Computed values

rhombohedral O11 P2 Sr1 Ta2 (R-3m) | r²SCAN | energy separation between the two highest valence bands: 0.00 eV
monoclinic C2H12Br4HgN2O (P21/m) | r2SCAN+rVV10 | energy separation between the two highest valence bands: 0.00 eV
Pm5Sm3N8 (R-3m) | r²SCAN | energy separation between the two highest valence bands: 0.00 eV
CsAgCdCl4 (P21/m) | r2SCAN+rVV10 | energy separation between the two highest valence bands: 0.24 eV
Rb3YSb2O6 (P-3m1) | r²SCAN | energy separation between the two highest valence bands: 0.64 eV
monoclinic TbAg(C2O4)(SO4)·H2O (C2/m) | r2SCAN+rVV10 | energy separation between the two highest valence bands: 0.03 eV
tetragonal Ga1 P1 Se4 (I-4) | r2SCAN+rVV10 | energy separation between the two highest valence bands: 0.35 eV
Ag3SbCl2F6 (C2/m) | r²SCAN | energy separation between the two highest valence bands: 0.10 eV
RbBeSnCl5 (C2/c) | r2SCAN+rVV10 | energy separation between the two highest valence bands: 0.59 eV
monoclinic K3 S6 Sc1 Tb2 (C2/m) | r2SCAN+rVV10 | energy separation between the two highest valence bands: 0.00 eV
monoclinic C3H6AuIN2S (P21/c) | r2SCAN+rVV10 | energy separation between the two highest valence bands: 0.00 eV
tetragonal Al5 Cu1 Te8 (P-42m) | r2SCAN+rVV10 | energy separation between the two highest valence bands: 0.00 eV
monoclinic C10H10Cl2N2 (C2/c) | r2SCAN+rVV10 | energy separation between the two highest valence bands: 0.00 eV
triclinic C6H8IN3O2 (P-1) | r2SCAN+rVV10 | energy separation between the two highest valence bands: 0.03 eV
triclinic C20H22CdN8O6 (P-1) | r2SCAN+rVV10 | energy separation between the two highest valence bands: 0.00 eV
orthorhombic Y2O2S (yttrium oxide sulfide) (Immm) | r²SCAN | energy separation between the two highest valence bands: 1.14 eV
triclinic C15H12O2S (P-1) | r2SCAN+rVV10 | energy separation between the two highest valence bands: 0.06 eV
monoclinic Ag2 Cd1 S2 Se2 Sn1 (C2) | r2SCAN+rVV10 | energy separation between the two highest valence bands: 0.01 eV
CsRbHfCl6 (P-31c) | r2SCAN+rVV10 | energy separation between the two highest valence bands: 0.00 eV
triclinic Ba10 Bi9 La1 O30 (P-1) | r²SCAN | energy separation between the two highest valence bands: 0.01 eV
monoclinic C4H4ClNOS (P21/c) | r2SCAN+rVV10 | energy separation between the two highest valence bands: 0.00 eV
triclinic C14H10Hg2S2 (P-1) | r2SCAN+rVV10 | energy separation between the two highest valence bands: 0.01 eV
triclinic C20H10Cl2N2O2 (dichloroquinacridone) (P-1) | r2SCAN+rVV10 | energy separation between the two highest valence bands: 0.82 eV
orthorhombic Au1 Ba1 Te3 Tm1 (Cmcm) | r2SCAN+rVV10 | energy separation between the two highest valence bands: 0.11 eV
monoclinic Cd1 Li1 Rb1 S2 (C2/m) | r2SCAN+rVV10 | energy separation between the two highest valence bands: 0.00 eV
monoclinic K2SbF5 (potassium pentafluoroantimonate(III)) (P21/c) | r²SCAN | energy separation between the two highest valence bands: 0.00 eV
orthorhombic Sb2 Sr1 Te4 (Cmcm) | r2SCAN+rVV10 | energy separation between the two highest valence bands: 0.12 eV
rhombohedral As2 Ba1 O8 Zn2 (R-3) | r²SCAN | energy separation between the two highest valence bands: 0.00 eV
hexagonal Ba2 Mg2 O1 Sb2 (P63/mmc) | r2SCAN+rVV10 | energy separation between the two highest valence bands: 0.00 eV
K3Na2TlCl6 (C2/m) | r2SCAN+rVV10 | energy separation between the two highest valence bands: 1.06 eV
antifluorite lithium selenide (Fm-3m) | r²SCAN | energy separation between the two highest valence bands: 0.00 eV
monoclinic In2 Li2 Se3 Te1 (C2) | r2SCAN+rVV10 | energy separation between the two highest valence bands: 0.10 eV